Simulation summary

When F₆LiPdRb₂ (I4/mmm) is calculated with r2SCAN, the ΔH_f is -2.51 eV per atom.
We ran r2SCAN on Na₂PmS₄Sm (P2/m) and found that its ΔH_f is -2.10 eV per atom.
When F₈RbRuTl₂ (P2/m) is calculated with r2SCAN, the ΔH_f is -2.17 eV per atom.
When AsNiSm (P6̄m2) is calculated with r2SCAN, the ΔH_f is -1.16 eV per atom.